Simulation summary

With HSE06 hybrid DFT, we obtain for N on O's site in amorphous Ga-Zn oxide (Ga:Zn = 1:1) (at an O site originally bonded to Ga at 1.89 Å, Zn at 1.94 Å, Zn at 1.97 Å, Zn at 2.05 Å) (remark: a learned potential made the glass; not checked against measurements, and a related check on crystals missed; a single hole may be bound too weakly; one site in one model) an effective correlation energy U of -0.27 eV.

With TASK, we obtain for interstitial H near the interface of pseudomorphic Al0.25Ga0.75N on GaN(0001) (0.1 Å into the Al0.25Ga0.75N from interface 2, the N face, (000-1), of GaN against Al0.25Ga0.75N, bonded to 1 Ga + 1 N at charge +1, bonded to 1 Al + 2 Ga at charge -1) (remark: one site in one model; the same calculation in HSE06 missed its lab check) an effective correlation energy U (charge 0) of -1.98 eV.

Calculations on self-trapped holes (a peroxide at charge +2) in amorphous Ga-Zn oxide (Ga:Zn = 2:1) (on atoms within a few Å of an O site at the top of the valence band, originally bonded to Zn at 1.81 Å, Zn at 1.84 Å, Zn at 1.91 Å) with r2SCAN meta-GGA (remark: a learned potential made the glass; not checked against measurements, and a related check on crystals missed; a single hole may be bound too weakly; one site in one model; the holes would rather be in the valence band) yield an effective correlation energy U of 0.36 eV.

With HISS, we obtain for H interstitial near the nitrided SiO₂/4H-SiC interface on the polar (0001) and (000-1) faces (1.2 Å into the amorphous SiO2 from interface 2, the C face, (000-1), of 4H-SiC against nitrided SiO2, bonded to 1 N at charge +1, bonded to 1 O at charge -1) (remark: one site in one model; the H stays a proton, with its electrons on the stack's own atoms; its depth differs with its charge; the same calculation in HSE06 missed its lab check) an effective correlation energy U (charge 0) of -0.36 eV.

With HISS, we obtain for a Si dangling bond (backed by three Si, a centre of the Pb family) near the interface of Si2N2O on Si(001) (0.9 Å into the Si from interface 1) (remark: one site in one model; the same calculation in HSE06 failed its lab check) an effective correlation energy U (charge 0) of 1.21 eV.

With TASK, we obtain for an N vacancy near the interface of SiO₂ on Si₃N₄ (distance to interface 1 = 3.1 Å, in a-Si₃N₄, Si coordination number 3) (remark: one site in one model; a nearby site is lower; a lower state of another sort isn't counted; not converged with the cell's size; the same calculation in HSE06 missed its lab check) an effective correlation energy U (charge -2) of -1.82 eV and an effective correlation energy U (charge -3) of 1.68 eV.

With r2SCAN meta-GGA, we obtain for N on O's site in amorphous In-Zn oxide (In:Zn = 1:1) (at an O site originally bonded to Zn at 1.95 Å, In at 2.07 Å, Zn at 2.08 Å, In at 2.14 Å) (remark: a learned potential made the glass; not checked against measurements, and a related check on crystals missed; a single hole may be bound too weakly; one site in one model) an effective correlation energy U of 0.24 eV.

Calculations on N_O in a-Ga₂O₃ (at an O site with original Ga–O bond lengths of 1.83, 1.91 and 1.92 Å) with HSE06 (relaxed in HSE06) (remark: a learned potential made the glass; not checked against measurements, and a related check on crystals missed; one site in one model) yield an effective correlation energy U of 0.69 eV.

Calculations on an O vacancy near the interface of amorphous Al2O3 on amorphous InGaZnO4 (2.5 Å into the amorphous InGaZnO4 from interface 2, at a site bonded to 1 Ga + 2 In + 1 Zn) with HISS (remark: one site in one model; a nearby site is lower; a lower state of another sort isn't counted; not converged with the cell's size; a lower structure may be missing; the same calculation in HSE06 missed its lab check) yield an effective correlation energy U (charge +1) of -2.48 eV.

Calculations on H interstitial near the amorphous HfO₂/amorphous InGa₃Zn₂O₈ interface (z = 1.4 Å into a-InGa₃Zn₂O₈ (z = 0 at interface 1), nearest bonded atoms 1 O at q = +1, 1 In and 1 Zn at q = -1) with TASK (remark: one site in one model; includes a wider rearrangement of the stack; the same calculation in HSE06 missed its lab check) yield an effective correlation energy U (charge 0) of -4.89 eV.

With TASK, we obtain for an O vacancy near the interface of SiO2 on Si(110) (0.6 Å into the amorphous SiO2 from interface 2, at a site bonded to 2 Si) (remark: one site in one model; not converged with the cell's size; the same calculation in HSE06 missed its lab check) an effective correlation energy U (charge +1) of -2.49 eV.

Calculations on an O vacancy near the interface of HfSiO4 on Si(001) (5.7 Å into the amorphous HfSiO4 from interface 2, the lower (001) face of Si against HfSiO4, at a site bonded to 2 Si) with HSE06 hybrid DFT (remark: one site in one model; not converged with the cell's size; a lower structure may be missing; this method missed its lab check) yield an effective correlation energy U (charge +1) of -1.46 eV.

Calculations on oxygen interstitial defect in a-In-Ga-O, In/Ga = 1/1 (where the defect of charge 0 is a peroxide species, first O coordinated to Ga at 1.90 Å and In at 2.18 and 2.53 Å, second to In at 2.13 and 2.43 Å) with HISS (remark: a learned potential made the glass; not checked against measurements, and a related check on crystals missed; a single hole may be bound too weakly; one site in one model) yield an effective correlation energy U of -0.44 eV.

Calculations on N_O in a-InGaZnO₄ (O site with bonds of 1.85 Å to Ga, 2.05 Å to Zn, and 2.16 and 2.55 Å to In before substitution) with HISS (remark: a learned potential made the glass; not checked against measurements, and a related check on crystals missed; a single hole may be bound too weakly; one site in one model) yield an effective correlation energy U of 0.43 eV.

With HISS, we obtain for O interstitial near the amorphous Al₂O₃/amorphous InGaZn₄O₇ interface (depth 0.6 Å in a-InGaZn₄O₇ from interface 2, coordination: 1 In + 1 O + 1 Zn (q = 0), 1 Al + 2 In + 1 Zn (q = -2)) (remark: one site in one model; not converged with the cell's size; the same calculation in HSE06 missed its lab check) an effective correlation energy U (charge -1) of -0.57 eV.

With HSE06 hybrid DFT, we obtain for interstitial H near the interface of pseudomorphic Si on Si0.75Ge0.25(001) (depth 8.2 Å in Si₀.₇₅Ge₀.₂₅ (interface 1), 2-fold Si coordination for q = +1, 1-fold for q = -1) (remark: one site in one model; this method missed its lab check) an effective correlation energy U (charge 0) of -0.46 eV.